Calculated properties

formula  symmetry  system  method  remark  energy of substitution [eV]
Ag1 Pd4 Sr1  F-43m, #216  barium-for-strontium substitution (Ba(Sr)), 1 in 4  SevenNet-l3i5 (machine-learned potential)  -  0.4
Cu2 Mg1 Sn1 Te4  P-42m, #111  iodine-for-tellurium substitution (I(Te)), 1 in 16  PET-OMAD-S (machine-learned potential)  -  -0.1
Si3 Y1  I4/mmm, #139  tantalum-for-yttrium substitution (Ta(Y)) (site 1 of 2), 1 in 8  DFT-PBEsol  -  2.2
C1 N2 Ti3  P21/m, #11  chlorine-for-carbon substitution (Cl(C)), 1 in 4  PET-OMAD-S (machine-learned potential)  -  1.7
alpha-As2Te3  -  lutetium-for-tellurium substitution (Lu(Te)) (site 3 of 3), 1 in 18  r²SCAN+D3(BJ)  doubtful  -1.8
pyrite IrO2  -  arsenic-for-iridium substitution (As(Ir)), 1 in 16  DFT (r2SCAN)  doubtful  0.0
Cu1 Pd2 Y3  P-3m1, #164  silver-for-palladium substitution (Ag(Pd)) (site 3 of 3), 1 in 12  SG4  doubtful: it includes the strain energy of another functional's geometry  1.1
Ag1 O8 Pd6 Y1  Pm-3, #200  fluorine-for-oxygen substitution (F(O)), 1 in 16  hybrid DFT (HSE06)  doubtful: it includes the strain energy of another functional's geometry  0.2
CuAl2-type AgIn2  -  hafnium-for-indium substitution (Hf(In)), 1 in 16  r²SCAN+D3(BJ)-ATM+SOC  doubtful: it includes the strain energy of another functional's geometry  0.5
Ni3C  R-3c  Si substituting for C, 1 in 8  r²SCAN+rVV10  -  0.8
ordered GaAs0.5Sb0.5  Cm, #8  aluminum-for-gallium substitution (Al(Ga)) (site 4 of 8), 1 in 24  hybrid DFT (HSE06)  doubtful: the cell isn't fully relaxed  -0.1
rhombohedral BaTiO3  R3m, #160  copper-for-titanium substitution (Cu(Ti)), 1 in 9  hybrid DFT (HSE06)  doubtful: it includes the strain energy of another functional's geometry  11.5
Fe3 Sc1 Ti2  P4/mmm, #123  tungsten-for-titanium substitution (W(Ti)), 1 in 8  DFT-PBEsol  -  0.3
Nb5Te4  I4/m  Bi substituting for Nb (12-fold site), 1 in 15  WC  doubtful: it includes the strain energy of another functional's geometry  3.0
MgLaNi4  F-43m  Li substituting for Mg, 1 in 4  DFT (r2SCAN)  -  0.1
Sr3AlO4F  I4/mcm  La substituting for Sr (10-fold site), 1 in 12  DFT (r2SCAN)  -  1.9